Calculations on a substitutional platinum impurity neighboring the oxygen interstitial (Pt_Si–O_i) in diamond cubic silicon (charge -1, spin 1/2, about Cs symmetry, nucleus: Si with 4 Si at 2.35 to 2.37 Å, 3.81 Å from the atom with the most spin, mean of 2 alike) with r²SCAN on HSE06 geometries (remark: sensitive to the k-mesh; rough, as it's sensitive to the k-mesh; the isotropic part lacks core polarization) yield a Si-29 contact hyperfine constant of -32.3 MHz and a ²⁹Si anisotropic HFCC A_aniso (A∥ = A_iso + 2A_aniso) of -3.17 MHz.